Simulation summary

Formula, Space group, Case, Method, Remark, Result, experimental value
rhombohedral NiLa2MnO6, #148, -, r2SCAN, -, C44 84.31 GPa; highest spin magnetic moment among all atomic sites 2.770 μB; ν_VRH 0.317; longitudinal sound speed in the polycrystalline material 6.360 km s⁻¹; shear sound speed (polycrystalline) 3.290 km s⁻¹; Debye temperature derived from elastic moduli 485.1 K, "NiLa2MnO6 (double perovskite): ordered moment = 3 μB (ceramic, for Mn, neutron diffraction)"
rhombohedral CoAgAl5, #160, -, r2SCAN, -, spin polarization near the Fermi level -22.50 %, -
cubic Pd2MnGa, #225, -, PBEsol, -, DOS near EF (about ±0.2 eV) 0.483 states/eV per atom; average Fermi velocity 6.368 10⁵ m/s; spin polarization near the Fermi level -19.94 %; highest spin magnetic moment among all atomic sites 3.728 μB, -
HfZrTaTe6, Cm, -, r2SCAN+D3(BJ), -, theoretical density 7.648 g/cc; mean nearest-neighbor separation 2.837 Å; lattice parameter a 15.14 Å; cell parameter along the b axis 3.866 Å; c 9.539 Å; lattice angle β of the conventional cell 109.0 degrees, -
tetragonal MnNi5Al, #123, -, r2SCAN, not the ground state; doubtful, bulk modulus K 154 GPa, -
monoclinic BaCF, #12, -, r2SCANh, -, calculated band gap 4.40 eV, -
tetragonal zinc zirconate, #140, -, HSE06, -, theoretical density 5.489 g/cc; mean nearest-neighbor separation 2.099 Å; lattice parameter a 5.610 Å; c 7.867 Å; average distance from the Zn site to its 8 nearest neighbors 2.568 Å, -
monoclinic Pb2Hf2ZrO8, #12, under an applied pressure of 10 GPa, HSE06, -, calculated band gap 4.39 eV, -
tetragonal Ba2Cu2NiO2Se2, #139, -, PBEsol+DMFT, -, max. long-lived d moment (PM state) 1.345 μB; largest instantaneous d-electron local moment 1.522 μB, -
tetragonal Hf5WCo4, #123, -, r2SCAN, -, theoretical density 13.26 g/cc; mean nearest-neighbor separation 2.759 Å; lattice parameter a 3.192 Å; c 16.13 Å; average distance from the W site to its 8 nearest neighbors 2.839 Å, -
V2WO8, P1, P1 order with 75% unlike pairs, PBEsol+U, doubtful: it includes the strain energy of another functional's geometry, energy difference ΔE with respect to the Cm arrangement having 20% dissimilar-atom pairs 9.421 meV per atom, -
triclinic GaB4As3PSb, #1, under biaxial strain of +2% in the (100) plane, PBEsol, -, calculated band gap 0.73 eV, -
tetragonal NiCu4Al2, #107, -, optB86b-vdW, "doubtful: the cells may differ in a second way, such as a distortion that only some of them made, so their differences needn't come from the stated change", DOS near EF (about ±0.2 eV) 0.383 states/eV per atom, -
ZrCuGe, I4/mmm, -, PET-OMat-S (machine-learned potential), -, polycrystalline shear modulus in the Voigt-Reuss-Hill approximation 71.05 GPa; polycrystalline Young's modulus (Hill) 179.5 GPa; C11 201.7 GPa; C12 105.0 GPa; C13 70.80 GPa; C33 240.4 GPa, -
UAuCu4, F-43m, -, MGGAC, not the ground state, calculated band gap 0.00 eV, "band gap = 0 eV (AuBe5 type, a metal, no gap)"
rhombohedral Po3P2, #166, -, LDA, -, E_form 0.20 eV/atom, -